Calculated properties

| Formula | Space group | Functional | Result |
|---|---|---|---|
| Al₂BeN₄Si | I4̄2m, no. 121 | mBJ | theoretical min. direct gap 4.945 eV |
| C5FeSe5 | C2/c | rVV10 | theoretical band gap E_g 1.36 eV |